{"formula": "Mo3SSe3Te2", "case": "freestanding sheet, biaxially strained in plane by +0.5%", "xc": "HSE06@PBE", "theoretical band gap [eV]": 1.90}
{"formula": "SnSe2", "case": "freestanding sheet", "xc": "HSE06@PBE", "theoretical band gap [eV]": 1.40}
{"formula": "RhAuCd4", "sg": "I422", "xc": "DFT-PBEsol", "theoretical band gap [eV]": 0.00}
{"formula": "Ti2Si3C5", "sg": "P3m1", "xc": "DFT-PBEsol", "theoretical band gap [eV]": 1.17}
{"formula": "LiNbO3-type ZnSnO3", "sg": "R3c", "xc": "HSE06@PBE", "theoretical band gap [eV]": 3.06, "measured": "band gap = 3.4 eV"}
{"formula": "Mn4GaAlC2", "sg": "#187", "xc": "optB88-vdW", "theoretical band gap [eV]": 0.00}
{"formula": "Ge5C7", "sg": "#156", "case": "at 4 gigapascals", "xc": "DFT (LDA)", "theoretical band gap [eV]": 0.00}
{"formula": "2H-SiC", "sg": "#186", "case": "[0001] axis strained uniaxially by -0.5%", "xc": "GW (G₀W₀@PBE)", "theoretical band gap [eV]": 3.11, "measured": "unstrained SiC (2H, P63mc): band gap = 3.3 eV (298 K, indirect, approximate)"}
{"formula": "CsRbPtCl6", "sg": "#216", "xc": "DFT-PBE", "theoretical band gap [eV]": 1.94}
{"formula": "Ta4AlC3", "sg": "P63/mmc", "case": "+1.2% biaxial strain in the (0001) plane", "xc": "DFT-PBE", "theoretical band gap [eV]": 0.00, "measured": "unstrained Ta4AlC3 (β, P63/mmc): band gap = 0 eV (metallic, no gap)"}
{"formula": "SnO2", "sg": "#152", "xc": "DFT (LDA)", "theoretical band gap [eV]": 1.52, "measured": "SnO2 (rutile, P42/mnm): band gap = 3.7 eV"}
{"formula": "zinc-blende GaAs", "sg": "F-43m", "xc": "PBE0@PBE", "theoretical band gap [eV]": 1.42, "measured": "band gap = 1.43 eV (sphalerite, at Γ)"}
{"formula": "SnGeSSe3", "sg": "#156", "xc": "DFT (LDA)", "theoretical band gap [eV]": 0.00}
{"formula": "Ba3Ti2SnO9", "sg": "Cmmm", "xc": "DFT-r2SCAN", "theoretical band gap [eV]": 2.68}
{"formula": "CsSrI3", "sg": "Pm-3m", "xc": "B3PW91", "theoretical band gap [eV]": 4.91}
{"formula": "normal spinel MgAl2O4", "case": "(001) biaxial strain, ε = -1.5%", "xc": "HSE06@PBE", "theoretical band gap [eV]": 7.19}